{"formula": "AgAu3Bi2", "sg": "R-3m", "xc": "r2SCAN meta-GGA", "magnetic moment per atom [μ_B/atom]": 0.00}
{"formula": "Nb-Zn-Al compound NbZnAl2", "sg": "#119", "xc": "r2SCAN meta-GGA", "magnetic moment per atom [μ_B/atom]": 0.00}
{"formula": "AlAsO4", "sg": "I-4", "xc": "r2SCAN meta-GGA", "magnetic moment per atom [μ_B/atom]": 0.00}
{"formula": "Na2Ba4O6", "sg": "#160", "xc": "r2SCAN meta-GGA", "magnetic moment per atom [μ_B/atom]": 0.00}
{"formula": "La-Co-Al compound LaCo2Al9", "sg": "#191", "xc": "r2SCAN meta-GGA", "magnetic moment per atom [μ_B/atom]": 0.00}
{"formula": "LuRhH3 (lutetium rhodium hydride)", "sg": "#221", "xc": "r2SCAN meta-GGA", "magnetic moment per atom [μ_B/atom]": 0.00}
{"formula": "SbF3", "sg": "#59", "xc": "HSE06+D3", "magnetic moment per atom [μ_B/atom]": 0.00}
{"formula": "Zr-Ru compound Zr3Ru", "sg": "#123", "xc": "DFT (PBE)", "magnetic moment per atom [μ_B/atom]": 0.00}
{"formula": "Y-Mg-Al compound YMgAl", "sg": "#189", "xc": "DFT-LDA", "magnetic moment per atom [μ_B/atom]": 0.00}
{"formula": "Cd3ZnSe4 (cadmium zinc selenide)", "sg": "#215", "xc": "r2SCAN+rVV10", "magnetic moment per atom [μ_B/atom]": 0.00}
{"formula": "monoclinic InTlS2", "xc": "r2SCAN+rVV10", "magnetic moment per atom [μ_B/atom]": 0.00}
{"formula": "Ac-Pt-Hg-In compound Ac2PtHg4In4", "sg": "#123", "xc": "r2SCAN meta-GGA", "magnetic moment per atom [μ_B/atom]": 0.00}
{"formula": "CaLuBe2B2 (calcium lutetium beryllium boride)", "sg": "#187", "xc": "r2SCAN meta-GGA", "magnetic moment per atom [μ_B/atom]": 0.03}
{"formula": "RbNbMoO6 (rubidium niobium molybdenum oxide)", "sg": "#9", "xc": "r2SCAN meta-GGA", "magnetic moment per atom [μ_B/atom]": 0.00}
{"formula": "CaMgCd4", "sg": "P6/mmm", "xc": "r2SCAN meta-GGA", "magnetic moment per atom [μ_B/atom]": 0.00}
{"formula": "1T'''-MoS2", "sg": "P31m", "xc": "r2SCAN+rVV10", "magnetic moment per atom [μ_B/atom]": 0.00}
{"formula": "Sr2Cl (strontium chloride)", "sg": "#164", "xc": "r2SCAN meta-GGA", "magnetic moment per atom [μ_B/atom]": 0.32}
{"formula": "MoCrP2", "sg": "Imm2", "xc": "r2SCAN meta-GGA", "magnetic moment per atom [μ_B/atom]": 0.00}
{"formula": "Li6PbSi (lithium lead silicide)", "sg": "#156", "xc": "DFT (PBEsol)", "magnetic moment per atom [μ_B/atom]": 0.00}
{"formula": "Pd-In-Pb compound PdInPb", "sg": "#216", "xc": "r2SCAN meta-GGA", "magnetic moment per atom [μ_B/atom]": 0.00}
{"formula": "NiCaGeH", "sg": "#129", "xc": "r2SCAN meta-GGA", "magnetic moment per atom [μ_B/atom]": 0.00}
{"formula": "CsPt6P2 (cesium platinum phosphide)", "sg": "#139", "xc": "r2SCAN meta-GGA", "magnetic moment per atom [μ_B/atom]": 0.00}
{"formula": "Pt2KPo3", "sg": "#166", "xc": "r2SCAN+rVV10", "magnetic moment per atom [μ_B/atom]": 0.00}
{"formula": "Ruddlesden–Popper TiLaKO4", "xc": "HSE06 hybrid DFT", "magnetic moment per atom [μ_B/atom]": 0.00}
{"formula": "ScTaN2 (scandium tantalum nitride)", "sg": "#194", "xc": "r2SCAN meta-GGA", "magnetic moment per atom [μ_B/atom]": 0.00}
{"formula": "CsLiI2 (cesium lithium iodide)", "sg": "#36", "xc": "r2SCAN+rVV10", "magnetic moment per atom [μ_B/atom]": 0.00}
{"formula": "Nb2CP MAX phase", "xc": "r2SCAN meta-GGA", "magnetic moment per atom [μ_B/atom]": 0.00}
{"formula": "YBeI (yttrium beryllium iodide)", "sg": "#164", "xc": "DFT (PBE)", "magnetic moment per atom [μ_B/atom]": 0.07}
{"formula": "Ho2CuSb4 (holmium copper antimonide)", "sg": "#137", "xc": "r2SCAN+rVV10", "remark": "4f moments left out", "magnetic moment per atom [μ_B/atom]": 0.00}
{"formula": "NaBa3SnSb (sodium barium tin antimonide)", "sg": "#31", "xc": "r2SCAN+rVV10", "magnetic moment per atom [μ_B/atom]": 0.00}